DFT results

RbZn4As3 [P4/mmm, tetragonal], tellurium atom occupying an arsenic lattice site (Te_{As}) (8-fold site), 1 in 12 / PBEsol+D3 (remark: doubtful: it includes the strain energy of another functional's geometry) / substitution energy: 0.52 eV